First-principles data

hybrid DFT (HSE06) predicts that a (010)-oriented surface of Al5Co2NiRu2 (space group Amm2) (6.1 Å film) (remark: doubtful: it includes the strain energy of another functional's geometry) has a specific surface energy of 2.14 J m⁻².